First-principles data

At the rVV10 level, Pt substituting for Ni (site 1 of 2) in Zr2Ni2P3 (P-1) (1 in 8) shows a N(E) within ~0.4 eV of E_F of 0.460 states/eV per atom.
According to r²SCAN-L, MoCoRhCu (I-4m2) has a N(E) within ~0.4 eV of E_F of 0.732 states/eV per atom.
At the optPBE-vdW level, the point defect Pb_Ga (4-fold site) in Ba2Au4ZnGa3 (C222) (1 in every 9 substituted) shows a N(E) within ~0.4 eV of E_F of 0.510 states/eV per atom.
At the optB88-vdW level, the point defect Co_i^× in SrRhCoO6 (P312) (27 atoms per supercell) shows a N(E) within ~0.4 eV of E_F of 0.720 states/eV per atom, a spin polarization P close to the Fermi level of -9.42 %, a total spin magnetic moment of the cell of 3.005 Bohr magnetons and a largest atomic spin magnetic moment of 0.350 Bohr magnetons.
At the DFT (r2SCAN) level, the point defect Va_Ti^× in WTi2SnS8 (C2/m) (36 atoms per supercell) shows a N(E) within ~0.4 eV of E_F of 0.285 states/eV per atom.
According to DFT (PBEsol), the point defect Ir_Si in D03 triiron silicide (1 in every 8 substituted) has a N(E) within ~0.4 eV of E_F of 0.934 states/eV per atom, a spin polarization P close to the Fermi level of 8.99 %, a total spin magnetic moment of the cell of 42.13 Bohr magnetons and a largest atomic spin magnetic moment of 2.524 Bohr magnetons.
At the DFT (PBEsol) level, NbNiCuAl (F-43m) shows a N(E) within ~0.4 eV of E_F of 0.576 states/eV per atom.
At the hybrid DFT (HSE06) level, the point defect Re_W (site 1 of 2) in TaW4Si10 (I4/mmm) (doped with 12.5% rhenium) shows a N(E) within ~0.4 eV of E_F of 0.117 states/eV per atom.
According to DFT (r2SCAN), Pt5PdAg2 (C2/m) has a N(E) within ~0.4 eV of E_F of 1.142 states/eV per atom.
According to r²SCAN+D3(BJ), a neutral Pt vacancy in Pt3Te8 (R-3) (33-atom cell) has a N(E) within ~0.4 eV of E_F of 0.452 states/eV per atom.
According to DFT (r2SCAN), the point defect Rh_Co in Co3Si (P63/mmc) (1 in every 18 substituted) has a N(E) within ~0.4 eV of E_F of 1.056 states/eV per atom.
At the hybrid DFT (HSE06) level, the point defect Va_S^× (site 3 of 3) in WSn3S5Se3 (Cm) (24 atoms per supercell) shows a N(E) within ~0.4 eV of E_F of 0.013 states/eV per atom.